Formula & Space group & Case & Theory & Remark & Result \\
\hline
orthorhombic TaNb7N5 & Amm2 & - & PBEsol & - & density of states within about 0.4 eV of the Fermi energy 0.524 states/eV per atom \\
HfZrPtSe6 & Cm & Cr substituting for Pt, 16.7% Cr & r2SCAN+rVV10 & doubtful: the moment doesn't fit the electron count, so bands are partly filled on this k-mesh & cell spin magnetic moment 2.922 Bohr magnetons; highest spin moment of any atom 2.936 Bohr magnetons \\
monoclinic CsTaP2O8 & C2/m & Ge_{P}, 1 in 6 & DD-RSH-CAM & - & calculated HOMO-LUMO gap 6.125 eV; cell spin magnetic moment 1 Bohr magnetons; highest spin moment of any atom 0.833 Bohr magnetons \\
rhombohedral Ni & R-3m & Ni_{i}^{0}, 27-atom cell, from the pure elements & HSE06 & doubtful: it includes the strain energy of another functional's geometry & energy of formation 5.52 eV \\
Ta7Nb & I4/mmm & - & PBEsol & - & elastic tensor component C33 282.7 GPa; elastic tensor component C44 65.47 GPa; Poisson's ratio (Voigt–Reuss–Hill average) 0.360 \\
cubic MgIrRhAl & F-43m & (110) facet, 10.7 Å film & vdW-DF2 & doubtful & density of states within about 0.2 eV of the Fermi energy 0.509 states/eV per atom \\
trigonal Mg4Zn4S5Se3 & P3m1 & - & DD-RSH-CAM & - & calculated largest spacing between adjacent energy levels near the Fermi level 3.727 eV; calculated HOMO-LUMO gap 3.727 eV \\
monoclinic Nb2WMo8 & C2/m & (001) facet, 6.8 Å film & rev-vdW-DF2 & - & work function φ 3.44 eV \\